compound & space group & system & method & remark & result \\
\hline
InGaZnO$_4$ in the amorphous phase & - & In atom (neighbours O at 2.11, 2.11, 2.12 and 2.17 Å; nearest metal Zn at 3.06 Å; 2.14 Å from the defect) at an O vacancy (charge +1; the missing O was bonded to 2 In, 1 Ga and 1 Zn; nearest metals In at 2.1 Å, In at 2.2 Å, Ga at 2.4 Å, Zn at 2.5 Å and In at 3.2 Å) & HSE06 on r2SCAN geometries & a learned potential made the glass; this form is never the stable one in HSE06 & atomic s spin population ρ$_s$ in the PAW sphere 0.051 electrons; spin-up minus spin-down p occupancy of the atom's PAW sphere 0.035 electrons; d-projected spin population within the atomic PAW sphere 0.012 electrons \\
alpha-quartz SiO2 & P3221 & Pd on Si's site, net spin 1 μB at charge -1 and 0 μB at charge -2, in a metastable form at charge -1 & r2SCAN & a lower state was found; this method missed its lab check & (−1/−2) thermodynamic transition level above the valence band edge 4.28 eV; (−1/−2) thermodynamic transition level below the conduction band edge 2.33 eV \\
free-standing ($\bar{1}$11) slab of monoclinic (P21/c) HfO$_2$ with 8 cation layers & - & with 4 H2O taken up on each face per 44 Å² cell & one-shot HSE06 on r2SCAN+rVV10 orbitals and geometries & this method missed its lab check; some molecules are loosely bound and turn easily; sensitive to the arrangement of H; the k-mesh can miss a band edge & ionization energy from the bulk VBM averaged over both surfaces 6.21 eV \\
silicon (Si) & - & $\mathrm{Co_{Si}}$ defect, charge -2, spin 3/2, about Td symmetry, nucleus: Si with 4 Si at 2.35 to 2.36 Å, 7.71 Å from the atom with the most spin, mean of 12 alike & r2SCAN on HSE06 geometries & sensitive to the k-mesh & local spin population from Voronoi analysis 0.007 electrons \\
H$_2$O_ad on the molybdenum (110) facet already bearing Cp ligands at a surface density of 2.3 nm⁻² & - & 1.75 nm² cell & RPBE//rev-vdW-DF2 & the same calculation in rev-vdW-DF2 missed its lab check on clean surfaces & ΔE$_{ads}$ (negative for stable adsorption) -0.01 eV \\
Ru(0001) with 1.0 Br per nm² on its terrace & - & etch step *Ru + *Br → RuBr(g) (the Ru is an adatom, and takes Br from the terrace), 1.01 nm² cell & rev-vdW-DF2//r2SCAN+rVV10 & not checked against measurements; a structure isn't fully relaxed; its electronic state is in doubt; the open-shell product is less sure & desorption energy (E$_{des}$) of the gas-phase product 5.66 eV \\
Al$_2$O$_3$ (amorphous, 7.2 surface F per nm²) & - & C atom (in CH3; bonded to 3 H, and to Al of the surface) of reacted GaMe3 (split into C2H6Ga (on F) and CH3 (on Al)), coverage 0.90 per nm² & r2SCAN ΔSCF on r2SCAN+rVV10 geometries & not checked against measurements; one small patch, and a learned potential made the glass; the surface is metastable, as it has a lower form; other products may be lower & shift in carbon 1s binding energy from that of carbon bonded to 3 H and Ga in trimethylgallium vapour 0.22 eV; initial-state part of the C 1s shift (relative to C bonded to 3 H and Ga in gaseous GaMe3) 0.94 eV; final-state (screening) part of the C 1s shift (relative to C bonded to 3 H and Ga in gaseous GaMe3) -0.72 eV \\
single Cu adatom at an A-type step on Cu(111) with 50% Ru in the edge row, at every other site & - & - & transition-state theory on r2SCAN+rVV10 with PBEsol's prefactor & this method missed its lab check on barriers; the added element's arrangement is assumed; the prefactor is assumed, and may be tenfold off; only a scale, as the barrier is under 3 kT & rate constant k(25 °C) per path for descent of the step by the exchange mechanism 1.6e+11 s⁻¹; rate constant k(100 °C) per path for descent of the step by the exchange mechanism 2.7e+11 s⁻¹; rate constant k(250 °C) per path for descent of the step by the exchange mechanism 4.7e+11 s⁻¹; rate constant k(400 °C) per path for descent of the step by the exchange mechanism 6.5e+11 s⁻¹ \\
gas-phase reaction TaCl4(Me-amd) → TaCl4 + Me-amd & - & Me-amd: N,N'-dimethylacetamidinato & a collision-limit estimate on ωB97M-V//PBE0-D3(BJ) & not checked against measurements; unsure, as CCSD(T) disagrees & log10 of the upper limit to the high-pressure-limit rate constant (s⁻¹) at 200 °C -21.8; log10 of the upper limit to the high-pressure-limit rate constant (s⁻¹) at 300 °C -14.5; log10 of the upper limit to the high-pressure-limit rate constant (s⁻¹) at 400 °C -9.4 \\